formula  symmetry  system  functional  remark  result  experiment
LiZn₂InTe₄  #121  (110) surface plane  DFT (r2SCAN)  -  surface energy 0.3 J m-2  -
TiV4CrGa2  P42/mcm  -  DFT (r2SCAN)  -  total magnetic moment per atom 0.0 μB/atom  -
FeZnP₂  #194  (112̄3) surface plane  DFT (r2SCAN)  -  E_vac − EF 4.5 eV  -
NaMnCuAsTe  #156  -  DFT (r2SCAN)  -  K0 40 GPa  -
Ag₂CuSbO₄  #1  -  r²SCAN+rVV10  the magnetic order is undecided  maximum on-site magnetic moment 0.73 Bohr magnetons; saturation magnetization 0.09 T; absolute value of the spin polarization at EF 83 %; energy by which FM order is favored over the best competing order 0.0 meV per magnetic atom  -
Ag2HgSiS4  I-4  -  r²SCAN+rVV10  -  total magnetic moment per atom 0.0 μB/atom  -
Ag₂Zn₂O₅  #13  -  DFT (r2SCAN)  -  atomic volume 12 Å³/atom  -
VN  #166  -  DFT (r2SCAN)  -  formation energy -1.3 eV per atom  VN (Fm-3m): formation enthalpy -52 kcal/mol, or -1.13 eV/atom (298 K)